| Compound | Symmetry | Case | Functional | Result |
|---|---|---|---|---|
| hexagonal Zr₅C₂Te₃ | P6̄m2 | nonmagnetic calculation | r²SCAN | formation energy -1.03 eV per atom |
| BaThO3 | Pnma | element: O, temperature: 1200, vacancies: 2 | PET-MAD corrected by r²SCAN+U, by classical dynamics | log10 of O's tracer diffusion coefficient (or its upper limit) at 1200 K with 2% of its sites empty, in dynamics under a potential corrected by DFT -6.80 cm²/s; log ionic conductivity of O (or its upper limit) at 1200 K with 2% of its sites empty -1.32 log₁₀ of S/cm; activation energy of O's diffusion with 2% of its sites empty, in dynamics under a potential corrected by DFT 0.60 eV |
| orthorhombic Tl₂WO₆ | P2₁2₁2₁ | - | HSE | net magnetic moment 0.00 μB per atom |
| tetragonal Ba₆Sc₂HfNbO₁₂Br₂ | P4mm | - | r²SCAN+rVV10 | mean surface energy of the equilibrium shape 0.43 J/m²; share of the equilibrium shape on its main form of face 73 %; elongation of the equilibrium shape 1 |